Simulation summary

ordered PtSe1.8Te0.2 (P3m1), neutral Se vacancy defect (site 7 of 9), relative to the pure elements, supercell of 45 atoms | MACE-MPA-0 (machine-learned potential) (remark: doubtful: it includes the strain energy of another functional's geometry) | ΔEf 1.4 eV
SnRh5 (Cmmm), neutral Rh vacancy defect (site 3 of 3), supercell of 36 atoms, under rhodium-rich conditions | r2SCAN+D3(BJ)-ATM | ΔEf 1.7 eV